When Ru2GeSi (P21) (+1.5% biaxial strain in the (001) plane, other dimensions held) is calculated with DFT-PBEsol (remark: without LO-TO splitting), the highest Γ-point phonon frequency is 412 cm⁻¹.